r2SCAN with HSE06 band edges gives CrP2 on GaN(0001) (remark: this method failed its lab check) an electron barrier of 0.79 eV and a hole barrier of 2.36 eV. r2SCAN+rVV10 gives monoclinic MgMoO4(010) on top of monoclinic HgCdO2(11-1) a work of separation of 0.54 J/m², a shortest distance across of 2.00 Å and an interface dipole of 0.17 eV. r2SCAN with HSE06 band edges predicts that the Ti5Ge3–ZnTe(110) interface (remark: this method failed a lab check: a barrier's change between two contacts on one III–V crystal; this method failed a lab check: a barrier's change between two nitrides or other such compounds on Si or Ge) has an electron barrier of 0.86 eV and a hole barrier of 1.10 eV. r2SCAN+rVV10 predicts that tetragonal Y2BiO2(103) on top of orthorhombic Pb3O4(100) has a shortest distance across of 2.15 Å and an interface dipole of -1.33 eV.